DFT results

RPBE on rescaled PBEsol geometries run on RuAl [Pm-3m], surface step running in the [011] direction on the (100) facet with aluminum termination, from the stepped (5 -1 1) surface with 10.5 Å wide terraces, stoichiometric unreconstructed steps one layer high, edge termination most favoured by PBEsol at the middle of the chemical potential range, with 6-coordinate Al as its most undercoordinated atom (remark: such dipoles came out smaller than the few measured ones) finished: step dipole moment per period (positive if it lowers the work function) = -0.735 D
RPBE on rescaled PBEsol geometries run on Cu [Fm-3m], step along [1-10] on the (110) surface, unreconstructed, one layer high, from the vicinal (5 5 -1) surface with terraces 8.9 Å wide (remark: rough, as it depends on the slab's thickness; such dipoles came out smaller than the few measured ones) finished: step dipole moment per period (positive if it lowers the work function) = -0.015 D